With DFT (r2SCAN), we obtain for the Zr4Ag (110) surface in I4/m (thickness t = 5.0 Å) a vacuum work function of 3.31 eV. With DFT (r2SCAN), we obtain for the (110) surface of InSn3Se4 in P4/mmm (5.9 Å film) a vacuum work function of 4.22 eV. Calculations on the Pd6AuIn8 (0001) surface in R-3 (thickness t = 11.0 Å) with r²SCAN+SOC yield a vacuum work function of 4.23 eV. With DFT (r2SCAN), we obtain for the SrScHfPt2 (100) surface in I-4m2 (thickness t = 4.5 Å) a vacuum work function of 3.00 eV.